{"formula": "amorphous InGaZnO4 of low density (5.53 g/cm³)", "case": "In atom (neighbours O at 2.14, 2.15, 2.18, 2.25 and 2.31 Å; nearest metal Ga at 3.13 Å; 2.06 Å from the defect) at an O vacancy with one H 2.1 Å away (charge 0; as H on metal; the missing O was bonded to 2 In and 1 Zn; the metals nearest to the vacant site are In at 2.1 Å, In at 2.1 Å, Zn at 2.4 Å, Zn at 3.6 Å and Zn at 3.6 Å)", "xc": "LAK on r²SCAN geometries", "remark": "not checked against measurements; a learned potential made the glass; the structure isn't a minimum in HSE06; it may ionize in a larger cell; the isotropic part lacks core polarization; this form is never the stable one in HSE06", "isotropic ¹¹⁵In HFCC [MHz]": 1337, "principal value of A(¹¹⁵In) with the smallest magnitude [MHz]": 1298, "intermediate-magnitude principal value of the ¹¹⁵In hyperfine tensor [MHz]": 1300, "principal ¹¹⁵In hyperfine coupling constant of greatest magnitude [MHz]": 1413}
{"formula": "In-Ga-Zn oxide (amorphous, 2:1:1 metal atomic ratio)", "case": "In atom (neighbours O at 2.08, 2.10, 2.12 and 2.38 Å; nearest metal Ga at 3.13 Å; 1.92 Å from the defect) with the most spin in its sphere at an O vacancy with one H 2.3 Å away (charge 0; as H on metal; the missing O was bonded to 4 In; the metals nearest to the vacant site are In at 1.9 Å, In at 2.3 Å, In at 2.6 Å, In at 2.8 Å and In at 3.5 Å)", "xc": "r2SCAN", "remark": "not checked against measurements; a learned potential made the glass; this method's Ga and In couplings were 30 to 70% too small in two measured radicals; the isotropic part lacks core polarization; this form is never the stable one in HSE06", "isotropic ¹¹⁵In HFCC [MHz]": 3258, "principal value of A(¹¹⁵In) with the smallest magnitude [MHz]": 3170, "intermediate-magnitude principal value of the ¹¹⁵In hyperfine tensor [MHz]": 3173, "principal ¹¹⁵In hyperfine coupling constant of greatest magnitude [MHz]": 3431}
{"formula": "In-Ga-Zn oxide (amorphous, 1:1:2 metal atomic ratio)", "case": "In atom (neighbours O at 2.05, 2.09, 2.13, 2.16 and 2.18 Å; nearest metal Zn at 2.94 Å; 4.96 Å from the defect) at an O vacancy with one H 3.4 Å away (charge 0; as H on metal; the missing O was bonded to 2 Ga and 1 Zn; the metals nearest to the vacant site are Ga at 1.3 Å, Ga at 2.0 Å, Zn at 2.6 Å, Zn at 3.1 Å and Zn at 3.4 Å)", "xc": "LAK on r²SCAN geometries", "remark": "not checked against measurements; a learned potential made the glass; the isotropic part lacks core polarization; this form is never the stable one in HSE06", "isotropic ¹¹⁵In HFCC [MHz]": 75.2, "principal value of A(¹¹⁵In) with the smallest magnitude [MHz]": 72.3, "intermediate-magnitude principal value of the ¹¹⁵In hyperfine tensor [MHz]": 73.4, "principal ¹¹⁵In hyperfine coupling constant of greatest magnitude [MHz]": 80.1}
{"formula": "a-In-Ga-O (cation ratio In:Ga = 3:1)", "case": "In atom (neighbours O at 2.08, 2.09, 2.10, 2.14 and 2.20 Å; nearest metal In at 3.16 Å; 4.67 Å from the defect) at an O vacancy (charge +1; the missing O was bonded to 2 In and 1 Ga; nearest metals Ga at 1.7 Å, In at 2.3 Å, In at 2.4 Å, In at 3.1 Å and Ga at 3.5 Å)", "xc": "HSE06 on r²SCAN geometries", "remark": "not checked against measurements; a learned potential made the glass; this method's Ga and In couplings were 30 to 70% too small in two measured radicals; the isotropic part lacks core polarization; this form is never the stable one in HSE06", "isotropic ¹¹⁵In HFCC [MHz]": 51.3, "principal value of A(¹¹⁵In) with the smallest magnitude [MHz]": 48.9, "intermediate-magnitude principal value of the ¹¹⁵In hyperfine tensor [MHz]": 49.2, "principal ¹¹⁵In hyperfine coupling constant of greatest magnitude [MHz]": 55.7}
{"formula": "In-Ga-Zn oxide (amorphous, 2:1:2 metal atomic ratio)", "case": "In atom (neighbours O at 2.16, 2.22, 2.27 and 2.30 Å; nearest metal In at 3.10 Å; 3.08 Å from the defect) with the most spin in its sphere at an O vacancy holding one H (charge 0; as H on metal; the missing O was bonded to 1 In and 3 Zn; nearest metals Zn at 1.8 Å, Zn at 2.3 Å, Zn at 2.3 Å, In at 3.1 Å and Zn at 3.6 Å)", "xc": "r2SCAN", "remark": "not checked against measurements; a learned potential made the glass; this method's Ga and In couplings were 30 to 70% too small in two measured radicals; the isotropic part lacks core polarization; this form is never the stable one in HSE06", "isotropic ¹¹⁵In HFCC [MHz]": 5479, "principal value of A(¹¹⁵In) with the smallest magnitude [MHz]": 5392, "intermediate-magnitude principal value of the ¹¹⁵In hyperfine tensor [MHz]": 5397, "principal ¹¹⁵In hyperfine coupling constant of greatest magnitude [MHz]": 5650}